First-principles data

unsupported w-ZnO(10-10) film (P6_3mc, 6 cation layers), 2×1 cell, bare, doped with 2 N for O and 1 O vacancy per 34 Å² cell, dopants in the outermost cation layer
functional: r²SCAN+rVV10
remark: not checked against measurements
mean cation-only coordination number of N: 4
average N bond length: 1.890 angstrom
average Bader charge of N: -1.44 e
min. N–N pair distance: 3.05 angstrom
min. V_O–N spacing: 3.20 angstrom
bond-vector change averaged over bonds far from the dopants: 0.01 angstrom

a free-standing (100) film of 6 cation layers cut from polar orthorhombic (Pca21) HfO2, polar axis c, 1×2 cell, bare, doped with 1 N for O and 1 F for O per 51 Å² cell, dopants in the outermost cation layer
functional: r²SCAN+rVV10
remark: not checked against measurements
mean cation-only coordination number of N: 4
average N bond length: 2.150 angstrom
average Bader charge of N: -1.68 e
mean cation-only coordination number of F: 2
average F bond length: 2.200 angstrom
average Bader charge of F: -0.79 e